Computed values

- trigonal ordered GaP0.5Sb0.5 in P3m1, Pb_Ga center (next to 3 P and 1 Sb), 1 out of 18: PBEsol energy of substitution 1.18 eV
- rhombohedral NaBiTi2O6 in R3, In_Ti center (3-fold site), 1 out of 8: r2SCAN energy of substitution 6.67 eV
- orthorhombic TiSi in Cmmm, W_Ti center, 1 out of 16: r2SCAN energy of substitution 1.40 eV
- Y2Al3SnSi in Cm, As substituting for Sn, 1 in 4: r2SCAN energy of substitution -1.07 eV
- GeP, Si substituting for P (site 1 of 3) in a sheet, 1 in 18: r2SCAN+D3(BJ) (remark: doubtful: it includes the strain energy of another functional's geometry) energy of substitution 1.58 eV
- In6As5Sb in P3m1, Ge substituting for As (site 1 of 5), 1 in 15: SevenNet-0+D3(BJ) (machine-learned potential) energy of substitution 0.59 eV
- TiO2 in Fd-3m, Ge substituting for Ti, 1 in 8: SCAN energy of substitution 4.54 eV
- BC8 C, Sn_C center, 1 out of 32: PBEsol energy of substitution 10.15 eV
- Ca2NCl in P-3m1, C substituting for N, 1 in 9: PBE energy of substitution 3.71 eV
- orthorhombic Na4SeSO8 in F222, F_O center (4-fold site), 1 out of 16: PBEsol energy of substitution -0.33 eV
- rock-salt ZrN in Fm-3m, S_N center, 1 out of 16: PET-MAD-S 1.6 (machine-learned potential) energy of substitution 2.08 eV
- Y2Sc3In2N7 in Imm2, Pb substituting for In (site 1 of 2), 1 in 4: LDA (remark: doubtful: it includes the strain energy of another functional's geometry) energy of substitution 2.00 eV